Simulation summary

With r2SCAN+U, we obtain for Fe(SeO$_{3}$)F (space group P2$_{1}$/c) (for T = 600 K) a phonon frequency at which cumulative κ$_{lat}$ reaches 50% of the total of 52 cm^-1 and a phonon frequency at which cumulative κ$_{lat}$ reaches 90% of the total of 217 cm^-1.